DFT results

At the DFT-PBEsol level, TiNbAl2 (Amm2) shows a ρ_calc of 5.032 g cm⁻³, a mean distance to the closest neighbouring atom of 2.795 angstrom, a lattice constant a of 2.800 angstrom, a b lattice parameter of 5.598 angstrom, a unit cell dimension c of 24.60 angstrom and an average nearest-neighbor distance at the 12-coordinate Nb site of 2.844 angstrom.
At the DFT-PBEsol level, europium digermanide (P-3m1) shows a ρ_calc of 7.364 g cm⁻³, a mean distance to the closest neighbouring atom of 2.700 angstrom, a lattice constant a of 4.140 angstrom, a unit cell dimension c of 4.514 angstrom and an average nearest-neighbor distance at the 6-coordinate Eu site of 3.002 angstrom. In experiments on it, the density is 6.67 g/cm³ (hexagonal, EuGe2 type, pycnometry) and a = 4.102, c = 4.995 Å (hexagonal, EuGe2 type).
At the DFT-PBEsol level, SrTi2ZrO6 (P4/mmm) shows a ρ_calc of 5.416 g cm⁻³, a mean distance to the closest neighbouring atom of 2.059 angstrom, a lattice constant a of 3.856 angstrom, a unit cell dimension c of 7.642 angstrom and an average nearest-neighbor distance at the 12-coordinate Zr site of 2.626 angstrom.
According to DFT-PBEsol, ZrSi3O8 (Cmmm) has a ρ_calc of 4.638 g cm⁻³, a mean distance to the closest neighbouring atom of 1.815 angstrom, a lattice constant a of 6.024 angstrom, a b lattice parameter of 6.300 angstrom, a unit cell dimension c of 5.726 angstrom and an average nearest-neighbor distance at the 6-coordinate Zr site of 2.036 angstrom.
At the DFT-PBEsol level, tantalum(V) oxide (Pmmn) shows a ρ_calc of 7.584 g cm⁻³, a mean distance to the closest neighbouring atom of 1.934 angstrom, a lattice constant a of 3.845 angstrom, a b lattice parameter of 13.02 angstrom, a unit cell dimension c of 3.866 angstrom and an average nearest-neighbor distance at the 5-coordinate Ta site of 1.949 angstrom. Measurements on Ta2O5 (β, orthorhombic) find a density of 8.18 g/cm³.
According to DFT-PBE, Ca2HfTeO6 (C2/m) has a ρ_calc of 5.818 g cm⁻³, a mean distance to the closest neighbouring atom of 2.146 angstrom, a lattice constant a of 9.962 angstrom, a b lattice parameter of 5.845 angstrom, a unit cell dimension c of 5.749 angstrom and a lattice parameter β (conventional cell) of 124.7 °.
At the DFT-PBEsol level, TiVO3 (R3c) shows a ρ_calc of 4.960 g cm⁻³, a mean distance to the closest neighbouring atom of 1.969 angstrom, a lattice constant a of 4.927 angstrom, a unit cell dimension c of 14.03 angstrom and an average nearest-neighbor distance at the 6-coordinate Ti site of 2.014 angstrom.
At the DFT-PBE level, RuNi3Sn4 (R3) shows a ρ_calc of 9.351 g cm⁻³, a mean distance to the closest neighbouring atom of 2.657 angstrom, a lattice constant a of 7.224 angstrom, a unit cell dimension c of 8.865 angstrom and an average nearest-neighbor distance at the 13-coordinate Ru site of 2.937 angstrom.
At the DFT-PBEsol level, HfSi3O8 (C2/m) shows a ρ_calc of 6.000 g cm⁻³, a mean distance to the closest neighbouring atom of 1.816 angstrom, a lattice constant a of 8.599 angstrom, a b lattice parameter of 5.757 angstrom, a unit cell dimension c of 4.372 angstrom and a lattice parameter β (conventional cell) of 92.27 °.
At the DFT-PBE level, ordered Al0.75In0.25N (P-43m) shows a ρ_calc of 4.416 g cm⁻³, a mean distance to the closest neighbouring atom of 1.953 angstrom, a lattice constant a of 4.558 angstrom and an average nearest-neighbor distance at the 4-coordinate N site of 1.978 angstrom.
At the DFT-PBE level, CeMgBiSb (P4/nmm) shows a ρ_calc of 7.248 g cm⁻³, a mean distance to the closest neighbouring atom of 3.139 angstrom, a lattice constant a of 4.537 angstrom, a unit cell dimension c of 11.03 angstrom and an average nearest-neighbor distance at the 12-coordinate Ce site of 3.505 angstrom.
At the DFT-PBE level, Sn3S2 (P21/m) shows a ρ_calc of 5.151 g cm⁻³, a mean distance to the closest neighbouring atom of 2.703 angstrom, a lattice constant a of 7.738 angstrom, a b lattice parameter of 4.067 angstrom, a unit cell dimension c of 8.847 angstrom and a lattice parameter β (conventional cell) of 103.3 °.
According to DFT-PBEsol, Na6ZnCd2 (C2/m) has a ρ_calc of 2.801 g cm⁻³, a mean distance to the closest neighbouring atom of 2.984 angstrom, a lattice constant a of 9.369 angstrom, a b lattice parameter of 5.382 angstrom, a unit cell dimension c of 10.53 angstrom and a lattice parameter β (conventional cell) of 106.9 °.
According to DFT-PBE, Cr6RuRhN2 (P4/mmm) has a ρ_calc of 8.180 g cm⁻³, a mean distance to the closest neighbouring atom of 2.059 angstrom, a lattice constant a of 3.808 angstrom, a unit cell dimension c of 7.615 angstrom and an average nearest-neighbor distance at the 12-coordinate Rh site of 2.706 angstrom.
According to DFT-PBEsol, SrGeCO (R3m) has a ρ_calc of 4.286 g cm⁻³, a mean distance to the closest neighbouring atom of 2.090 angstrom, a lattice constant a of 3.647 angstrom, a unit cell dimension c of 19.00 angstrom and an average nearest-neighbor distance at the 4-coordinate Sr site of 2.505 angstrom.
At the PBE+D3(BJ) level, copper scandium oxide (P4/mmm) shows a ρ_calc of 5.599 g cm⁻³, a mean distance to the closest neighbouring atom of 2.038 angstrom, a lattice constant a of 3.846 angstrom, a unit cell dimension c of 2.818 angstrom and an average nearest-neighbor distance at the 4-coordinate Sc site of 2.384 angstrom.
At the DFT-PBE level, TaSn (P-6m2) shows a ρ_calc of 8.576 g cm⁻³, a mean distance to the closest neighbouring atom of 2.800 angstrom, a lattice constant a of 4.849 angstrom, a unit cell dimension c of 2.849 angstrom and an average nearest-neighbor distance at the 4-coordinate Ta site of 2.812 angstrom.
According to DFT-r2SCAN, hexagonal close-packed tantalum metal has a ρ_calc of 16.20 g cm⁻³, a mean distance to the closest neighbouring atom of 2.894 angstrom, a lattice constant a of 2.894 angstrom, a unit cell dimension c of 5.115 angstrom and an average nearest-neighbor distance at the 12-coordinate Ta site of 2.974 angstrom. Experimentally, Ta (bcc, Im-3m) has a density of 16654 kg/m³, or 16.654 g/cm³ (293 K).
According to DFT-PBEsol, GaB3P4 (Amm2) (ordered Ima2 structure) has a ρ_calc of 3.460 g cm⁻³, a mean distance to the closest neighbouring atom of 2.014 angstrom, a lattice constant a of 3.341 angstrom, a b lattice parameter of 6.757 angstrom and a unit cell dimension c of 9.611 angstrom.
At the DFT-PBEsol level, ordered InSb0.5As0.5 (P-4m2) shows a ρ_calc of 5.641 g cm⁻³, a mean distance to the closest neighbouring atom of 2.702 angstrom, a lattice constant a of 4.461 angstrom, a unit cell dimension c of 6.305 angstrom and an average nearest-neighbor distance at the 4-coordinate Sb site of 2.794 angstrom.
At the DFT-r2SCAN level, Ba2SrZr3O9 (P4/mmm) shows a ρ_calc of 5.879 g cm⁻³, a mean distance to the closest neighbouring atom of 2.259 angstrom, a lattice constant a of 4.188 angstrom, a unit cell dimension c of 12.56 angstrom and an average nearest-neighbor distance at the 6-coordinate Zr site of 2.094 angstrom.
At the DFT-r2SCAN level, Ta2Nb3As5 (R-3m) shows a ρ_calc of 9.226 g cm⁻³, a mean distance to the closest neighbouring atom of 2.592 angstrom, a lattice constant a of 3.736 angstrom, a unit cell dimension c of 45.34 angstrom and an average nearest-neighbor distance at the 6-coordinate As site of 2.636 angstrom.
At the DFT-PBE level, CsAuC2N2 (R-3) shows a ρ_calc of 3.354 g cm⁻³, a mean distance to the closest neighbouring atom of 1.656 angstrom, a lattice constant a of 8.604 angstrom, a unit cell dimension c of 26.55 angstrom and an average nearest-neighbor distance at the 6-coordinate Cs site of 3.277 angstrom.
According to DFT-PBE, Mg3SnO4 (C2/m) has a ρ_calc of 4.469 g cm⁻³, a mean distance to the closest neighbouring atom of 2.127 angstrom, a lattice constant a of 10.37 angstrom, a b lattice parameter of 3.070 angstrom, a unit cell dimension c of 6.031 angstrom and a lattice parameter β (conventional cell) of 98.16 °.